| formula | symmetry | system | theory | remark | result |
|---|---|---|---|---|---|
| bixbyite indium oxide | Ia-3 | complex formed by a Hf-for-In substitution and an O-site vacancy (Hf_In–V_O), 6-fold O-coordinated In site, mean distance 2.19 Å, total magnetic moment 0 μB for q = +3 and 1 μB for q = +2 | HSE06 | the pair isn't bound at some charges | mass-weighted atomic displacement between the relaxed +3 and +2 charge states 2.80 amu^½ Å; maximum displacement of any atom between the q = +3 and q = +2 geometries 0.17 Å |
| step-and-terrace 4H-SiC(000-1) surface, H-covered, with a step height of one bilayer | - | reaction H(g) + H* → H2(g) (abstraction by a radical) at a surface Si atom at a step's edge, A = 2.62 nm² per surface cell | ωB97M-V//r²SCAN+rVV10 | not checked against measurements | product-complex energy relative to the separated reactants (products adsorbed, not yet desorbed) -0.61 eV; product desorption energy 0.07 eV |
| an intermediate of the gas-phase ligand exchange Ru(CH3)2Cl2 + Al(CH3)3 → Ru(CH3)3Cl + Al(CH3)2Cl | - | triplet, with both the old and the new bonds | ωB97M-V//ωB97X-D3(BJ) | not checked against measurements | enthalpy change from the free reactants at 298 K -90.9 kJ mol⁻¹ |
| amorphous-phase TiSi2O6 | - | one CO2 molecule, site of lowest insertion energy in one supercell, nearest atom of the unperturbed glass 3.05 Å from its center, tightest contact O–O 3.04 Å, thermal motion neglected | r²SCAN+rVV10 | a learned potential made the glass; for the intact gas, which may also react with the glass | net Bader charge on the molecule -0.02 e; largest bond distance within the molecule 1.169 Å; maximum host-atom displacement 0.05 Å; ΔE_strain of the amorphous host 0.01 eV |
| Ge on Si's site near the interface of pseudomorphic Si0.75Ge0.25 on Si(001) | - | 2.0 Å into the Si from interface 1, at a site bonded to 4 Si, Fermi level at the VBM of Si0.75Ge0.25, against Ge and Si | HSE06 | one site in one model; not checked against measurements | formation energy, charge state 0 0.04 eV |
| Al2O3/Si(001) | - | Al atom (bonded to 3 O at 1.73 to 1.88 Å and 1 Al at 2.81 Å; 1.5 Å from the defect's centre; 3.4 Å into the amorphous Al2O3 from the interface) at an O vacancy (charge 0; 4.3 Å into the amorphous Al2O3 from the interface) in a stack | HSE06 | one small model of the interface | IAO atomic charge of aluminum in the electronic ground state 1.00 e |
| zinc-blende cadmium telluride | F-43m | Hf-for-Cd substitution (Hf_Cd), μ_i = μ_i(pure element) for every species | r²SCAN+rVV10 with HSE06 band edges | not checked against measurements | defect formation enthalpy with the Fermi energy at midgap 0.32 eV; favoured charge state with the Fermi energy at the middle of the band gap 2 e |
| elementary step Ir(acac)2* + H* → Ir(acac)* + acacH* over Ir(211) | - | Hacac: acetylacetone (enol), acac: acetylacetonate | harmonic transition-state theory on rev-vdW-DF2 | this method missed its lab check on barriers; the saddle is only one stage's, and another may be higher; the barrier may be far too high, as the path may not begin at the reactant's lowest pose; DFT didn't follow the whole path | log10 k_fwd (s⁻¹ per site, unit coverages) at 200 °C -3.3; log10 k_fwd (s⁻¹ per site, unit coverages) at 300 °C -0.4; log10 k_fwd (s⁻¹ per site, unit coverages) at 400 °C 1.7; log10 k_b (s⁻¹ per site, unit coverages) at 300 °C 2.1 |
| amorphous In-Ga oxide (In:Ga = 2:1) | - | O atom (of a hydroxyl; neighbours In at 2.19 Å (which has 6 O), In at 2.23 Å (6 O), In at 2.40 Å (5 O); H at 0.980 Å; 0.98 Å from the defect) at interstitial H (charge +1; as a hydroxyl; nearest metals In at 2.6 Å, In at 2.6 Å, In at 2.9 Å, In at 3.2 Å and Ga at 3.4 Å), 1 eV broadening, energy scale calibrated to ZnO's measured peak | LAK with a full core hole on r²SCAN geometries | such values missed their lab check; a learned potential made the glass | leading-edge position of the O K-edge XAS at σ_abs = 0.25 Mb 533.72 eV; E_centroid (O K-edge XAS, 528–548 eV) 538.97 eV; oxygen K-edge absorption peak energy (1st of 2 peaks) 536.1 eV; O K-edge absorption peak energy (2nd of 2 peaks) 538.4 eV |
| amorphous solid Ru60Al15O25 | - | rapidly cooled from the liquid state | PBEsol | its elements have begun to separate, so it may depend on the cell's size; a learned potential made the glass | N(E_F) 0.66 states/(eV atom) |
| gaseous TiCpF | - | name: (cyclopentadienyl)fluorotitanium | binary-encounter-Bethe (BEB) theory on G0W0 levels//ωB97X-D3(BJ) | not checked against measurements | total electron impact ionisation cross-section at 50 eV 15.7 Å²; total electron impact ionisation cross-section at 70 eV 16.8 Å²; total electron impact ionisation cross-section at 100 eV 16.6 Å²; total electron impact ionisation cross-section at 200 eV 13.5 Å²; total electron impact ionisation cross-section at 500 eV 8.13 Å²; total electron impact ionisation cross-section at 1000 eV 4.98 Å² |
| InGaZnO4 (IGZO) | P2/m | complex formed by a Li-for-Zn substitution and a Li-for-Zn substitution (Li_Zn–Li_Zn), Ga and Zn ordered in rows, charge -1, spin 1/2, about Cs symmetry, nucleus: Li with 4 O at 1.95 to 2.01 Å, part of the defect, 2.01 Å from the atom with the most spin, mean of 2 alike | HSE06 | - | contact hyperfine coupling to the lithium-7 nucleus -3.13 MHz; ⁷Li dipolar hyperfine coupling T (A∥ = a_iso + 2T) 2.71 MHz; C_Q(⁷Li) -0.10 MHz; spin density integrated over the atom's Voronoi cell -0.005 electrons; p-orbital spin population in the atom's PAW sphere -0.001 electrons |
| amorphous In-Ga-Zn-O (In:Ga:Zn = 3:1:1) | - | O atom (bonded to 4 In; 3.93 Å from the defect) at an O vacancy with one H 2.8 Å away (charge -1; as H on metal; the missing O was bonded to 3 In; the metals nearest to the vacant site are In at 1.6 Å, In at 1.8 Å, In at 2.3 Å, In at 3.2 Å and Ga at 3.6 Å) | r2SCAN | not checked against measurements; a learned potential made the glass; it may ionize in a larger cell; metals trap two of the electrons, and in HSE06 such forms are almost never as stable as charge +1; without the cell's charged background, about 0.2 eV higher per unit of positive charge; with the core hole its sign may differ | O 1s binding energy shift without final-state effects, relative to the O average in the defect-free film 0.04 eV; initial-state contribution to the O 1s binding energy shift, referenced to the same atom with no defect present 0.01 eV |
| amorphous In-Zn-O with In:Zn = 2:1 | - | O atom (bonded to 1 In and 3 Zn; 3.06 Å from the defect) at an O vacancy holding two H (charge +2; as one H on metal and a hydroxyl; the missing O was bonded to 1 In and 2 Zn; nearest metals Zn at 1.7 Å, In at 2.1 Å, Zn at 2.5 Å, In at 3.4 Å and In at 3.5 Å) | r2SCAN | not checked against measurements; a learned potential made the glass; without the cell's charged background, about 0.2 eV higher per unit of positive charge; with the core hole its sign may differ | O 1s binding energy shift without final-state effects, relative to the O average in the defect-free film -0.14 eV; initial-state contribution to the O 1s binding energy shift, referenced to the same atom with no defect present 0.20 eV |
| amorphous In-Ga-O with In:Ga = 3:1 | - | In atom (neighbours O at 2.10, 2.13, 2.14, 2.22 and 2.24 Å; H at 1.97 Å; nearest metal In at 3.15 Å; 1.97 Å from the defect) at an O vacancy holding one H (charge +1; as H on metal; the missing O was bonded to 3 In; nearest metals In at 2.2 Å, In at 2.5 Å, In at 2.6 Å, In at 2.8 Å and Ga at 3.0 Å) | r2SCAN | such values missed their lab check, which had only other elements; a learned potential made the glass | C_Q(¹¹⁵In) -88 MHz; quadrupolar asymmetry parameter η_Q 0.81 |
| a-SiO2 (4.1 OH/nm²) | - | band of the symmetric Si-O stretch of O bonded to two Si (mixed with the Si-C stretch of CH2 bonded to C and Si; the lower in wavenumber of 2 such; one mode per cell) at the reacting site after the step O-H* + O-Si(nPr)Cl2* → (O)2Si(nPr)Cl* + HCl (earlier: Si(nPr)Cl3 binds at O-H and loses Cl as HCl), in-plane cell area of 1.5 nm² | rev-vdW-DF2 | one small patch, and a learned potential made the glass; the product may have lower forms | ⟨d⟩ of the stretching bonds 1.661 Å |
| antiferrodistortive strontium titanate | - | complex formed by a F-for-O substitution and a Ti-site vacancy (F_O–V_Ti), -3 charge state, O site with O–Ti 1.96 Å ×2 and O–Sr 2.67–2.85 Å ×4 | r2SCAN | - | q_Bader(O) averaged over 4 atoms 2.3 Å from the defect center -1.22 e; q_Bader(Sr) averaged over 2 atoms 2.7 Å from the defect center 1.63 e; q_Bader(Sr) averaged over 2 atoms 2.9 Å from the defect center 1.62 e; Q_Ti (Bader, single atom at r = 3.0 Å from the defect centre) 2.27 e; Q_O (Bader, single atom at r = 3.1 Å from the defect centre) -1.22 e; q_Bader(O) averaged over 3 atoms 3.4 Å from the defect center -1.32 e |
| amorphous Ga-Zn-O with Ga:Zn = 2:1 | - | O atom (bonded to 3 Ga; 2.68 Å from the defect) at interstitial H (charge -1; as a hydroxyl; nearest metals Ga at 2.5 Å, Zn at 2.5 Å, Ga at 2.5 Å, Ga at 2.7 Å and Ga at 2.8 Å) | HSE06 on r²SCAN geometries | such values missed their lab check; a learned potential made the glass; metals trap two of the electrons | NQCC C_Q for ¹⁷O 6.12 MHz |
| hexagonal gallium nitride | - | complex formed by a Ca-for-Ga substitution and an interstitial F atom (Ca_Ga–F_i), charge -1, spin 1/2, about C1 symmetry, nucleus: Ga with 4 N at 1.95 to 2.04 Å and 1 F at 2.00 Å, 2.04 Å from the atom with the most spin | DD-PBE0 on HSE06 geometries | the isotropic part lacks core polarization | isotropic hyperfine parameter a(⁶⁹Ga) -51.9 MHz; ⁶⁹Ga anisotropic hyperfine parameter b (A∥ = a + 2b) -1.30 MHz |
| one Se atom on a free-standing trigonal-prismatic (1H) MoS2 monolayer with one missing S in each face at the closest possible spacing | - | - | HSE06-D3(BJ) on r²SCAN+rVV10 geometries | r2SCAN+rVV10 missed the one such barrier measured; bonds of the sheet break open; only between two bound sites, not for getting free; assumes that the spin changes freely; partly strain, at r2SCAN+rVV10's lattice constant | activation barrier for migration from the landing site through the 2D layer 3.27 eV |
| AlN(10-10) (clean surface) | - | N atom (in C4H12N2Sn; bonded to 2 C and Sn, and to Al of the surface) of reacted Sn(NMe2)4 (split into C4H12N2Sn (on Al and N), C2H6N (on Al and N) and C2H6N (on Al)), adsorbed at a surface density of 0.59 × 10¹⁴ per cm² | r²SCAN ΔSCF on r²SCAN+rVV10 geometries | not checked against measurements; other products may be lower | N 1s core-level shift relative to N bonded to 2 C and Sn in gas-phase Sn(NMe2)4 -0.57 eV; N 1s XPS binding energy shift due to initial-state effects, relative to N attached to 2 C and Sn in tetrakis(dimethylamino)tin (TDMASn) vapor 0.48 eV; final-state contribution to the N 1s core-level shift vs. N bonded to 2 C and Sn in gas-phase Sn(NMe2)4 -1.05 eV |
| beta-gallium oxide | C2/m | complex formed by a N-for-O substitution and an interstitial H atom (N_O–H_i), O site in a shell of 3 Ga, mean radius 1.87 Å, charge states +1 and 0 with net moments of 1 μB and 0 μB respectively, the +1 state being metastable | HSE06 | one charge is never the lowest (negative U); such energies were too low in their lab check | vertical emission energy for radiative capture of an electron by the defect in charge state +1 2.22 eV |
| layered hexagonal AlN co-doped with 16.7 cat% Zn and 16.7 cat% Hf, held flat | - | epitaxially strained to the (0001) plane of the wurtzite phase at +2% biaxial strain, single Al32Zn8Hf8N48 SQS | PBEsol | not checked against measurements | a-axis length 3.283 Å; c-axis length 4.491 Å |
| hydroxylated monoclinic HfO2(-111), with 2.3 terminal OH and 2.3 bridging OH per nm² | - | those unreacted O-H bonds that were held in place (3 per cell) around the step O-H* + HfCl4 → O-HfCl3* + HCl, 1.3 nm² cell | finite-field PBEsol | not checked against measurements; the product may have lower forms; each bond is taken as a local mode | ΣI_IR of their stretches (after the step, E ∥ surface normal) 54 km/mol |
| AlH2(CH3) adsorbed on the Al-terminated NiAl(100) surface | - | - | r²SCAN+rVV10//rev-vdW-DF2 | the same calculation in rev-vdW-DF2 missed its lab check | adsorption energy E_ads (negative = bound) -3.06 eV; formation energy referenced to solid Al and gas-phase CH4 and H2 -1.32 eV |
| heavily doped AlAs (F-43m) with 3.12% substitution of As by C ([C] = 6.8×10²⁰ cm⁻³) | - | regularly spaced neutral dopants, constrained to the pristine r2SCAN cell, no SO coupling | r2SCAN | not checked against measurements | E_V − E_F (undoped host with the same number of holes in jellium) 0.143 eV |
| cubic scandium oxide | Ia-3 | complex formed by an Al-for-Sc substitution and an Al-for-Sc substitution (Al_Sc–Al_Sc), charge state +1, C1 symmetry | PBEsol at r²SCAN's lattice | - | avg. Al–O separation (3 O neighbours, Al of the defect nearer to its closest O) 1.903 Å; average distance to 5 neighbouring O atoms from the defect Al whose closest O is further away 1.959 Å |
| CH3CH2I* dissociating to CH3CHI* + H* on Ru(0001) at 3.1 Me-amd/nm² | - | 1.59 nm² cell, Me-amd: N,N'-dimethylacetamidinate | harmonic transition-state theory on RPBE//rev-vdW-DF2 | the barrier may be too high, as the path starts above the reactants' lowest state; further bonds break past the saddle; the reactant is unbound in this method, so this means little | log10 of the forward rate coefficient in s⁻¹ at 200 °C -9.1; log10 of the forward rate coefficient in s⁻¹ at 300 °C -5.4; log10 of the forward rate coefficient in s⁻¹ at 400 °C -2.7 |
| HfZrO4 (HZO) | Pc | complex formed by a Ta-for-Hf substitution and an interstitial H atom (Ta_Hf–H_i), spin state with total moment 1 μB for defect charge +1 and 0 μB for defect charge 0, metastable form of the defect at charge +1 | DD-r²SCAN | one charge is never the lowest (negative U); a lower electronic state was found; one vibration describes it poorly; such values missed their lab check | Huang–Rhys S of the final charge state +1 after a vertical transition at the geometry of charge state 0 31; ħΩ (charge +1, +1/0 configuration coordinate) 80 meV; Huang–Rhys S of the final charge state 0 after a vertical transition at the geometry of charge state +1 48; ħΩ (charge 0, +1/0 configuration coordinate) 64 meV |
| amorphous In-Zn oxide (In:Zn = 1:5) | - | O atom (bonded to 4 Zn; to 5 Zn without the defect; 3.78 Å from the defect) at interstitial H (charge -1; as a hydroxyl; nearest metals Zn at 2.4 Å, Zn at 2.4 Å, Zn at 2.4 Å, Zn at 2.6 Å and Zn at 2.7 Å) | r2SCAN | not checked against measurements; a learned potential made the glass; metals trap two of the electrons, and in HSE06 such forms are almost never as stable as charge +1; includes a lasting rearrangement of the glass; without the cell's charged background, about 0.2 eV higher per unit of positive charge; with the core hole its sign may differ | O 1s binding energy shift without final-state effects, relative to the O average in the defect-free film -0.50 eV; initial-state contribution to the O 1s binding energy shift, referenced to the same atom with no defect present -0.49 eV |
| Si-C scission of SiF3-CH2OH by F⁻ in water, modelling a low-k film before or after plasma exposure | - | 3 extra explicit H2O, [etchant] = 1 M, associative pathway | ωB97M-V/SMD//B3LYP-D4 | this method missed its lab check | Gibbs free energy of the reactant complex relative to the separated reactants at 25 °C 27.6 kJ mol⁻¹; Gibbs free energy of the first intermediate (adduct) relative to the separated reactants at 25 °C -30.5 kJ mol⁻¹; G(TS2) − ΣG(isolated reactants) for the Si–O bond-forming step at 25 °C -7.6 kJ mol⁻¹; Gibbs energy ΔG of the 2nd intermediate (addition complex) relative to the infinitely separated reactants at 25 °C -11.1 kJ mol⁻¹; Gibbs energy of the third transition state relative to the separated reactants (Si-C breaking and H transfer, 25 °C) 94.5 kJ mol⁻¹; Gibbs free energy change from the separated reactants to the product complex at 25 °C -136.2 kJ mol⁻¹ |
| Al2Sc | Fd-3m | free-standing 0.5 nm thick (100) film, N = 5 layers, Al-terminated both sides, T = 300 K, current along the better-conducting in-plane <110> axis | r2SCAN | not checked against measurements | ballistic-limit G/W 3.24 G₀/nm; ballistic Landauer conductance per cross-sectional area G/A 0.498 ×10¹⁵ S/m²; ballistic conductance per unit area normalised by its bulk value 0.916; bulk-normalized conductivity (CRTA, same τ as bulk) 1.48 |